{"compound": "NiF3", "space_group": "Fd-3m, no. 227", "method": "r²SCAN", "localized surface plasmon resonance quality factor −ε_1/ε_2 at 555 nm": 0.00, "555 nm reflectivity [%]": 9}